Calculated properties

Within r²SCAN+rVV10//rev-vdW-DF2, the reaction SiOH* → OH* + Si* on Si-terminated tetragonal WSi2(112) (remark: not checked against measurements) is found to have a surface reaction energy ΔE, each adsorbate in its own cell of -0.52 eV. the dissociation of adsorbed CHCHCHCHCHCO into adsorbed CCHCHCHCHCO and H on Rh(111) was studied in RPBE//rev-vdW-DF2 (remark: not checked against measurements), where its surface reaction energy ΔE, each adsorbate in its own cell equals -0.21 eV. Within r²SCAN+rVV10, the reaction [C5H7O2]* + Mo(C6H6)2 → [C5H7O2]Mo(C6H6)* + C6H6 at a full inhibitor layer of acetylacetone (enol) (bound by Hacac → C5H7O2* + ½ H2; 3.3 per nm²), less one molecule per cell, on pristine Mo(110) (1.54 nm² cell) (remark: not checked against measurements; a structure isn't fully relaxed; other bonds change too) is found to have a reaction energy between isolated reactants and isolated products of -1.73 eV. Within rev-vdW-DF2, surface decomposition of Al(CH₃)ClF* to Al(CH₃)F* + Cl* on the Al termination of RuAl(100) (remark: this method puts whole depositions too far uphill) is found to have a surface reaction energy ΔE, each adsorbate in its own cell of 0.57 eV.